DFT results

At the r²SCAN level, orthorhombic Y2Zn3Sn3 in Pmmm, No. 47 shows a resistivity times mean free path along worst axis of 16.6 ×10⁻¹⁶ Ω m².
At the r²SCAN level, cubic TaFe4Sn in F-43m, No. 216 shows an interband ε2 (3 eV) of 18 and an interband ε2 (5 eV) of 8.7.